DFT results

## Cu2ZnSiSe3S (P1), temperature: 900, bands: hse06, carriers: holes, doping: 19
AMSET without the carriers' screening of phonons (r²SCAN's bands fitted to HSE06's, with spin-orbit coupling) results
AMSET hole drift mobility at T = 900 K: 11 cm2/V·s
hole drift mobility along the second-best axis at T = 900 K from AMSET: 9 cm2/V·s
POP share of the total hole scattering rate at 900 K (pure crystal): 94 %
1/τ_POP (holes, pure crystal, 900 K): 152.3 per ps
AMSET-calculated mobility at 900 K for a hole concentration of 10¹⁹ cm⁻³: 9 cm2/V·s
AMSET electrical conductivity at 900 K for a hole concentration of 10¹⁹ cm⁻³: 14 S/cm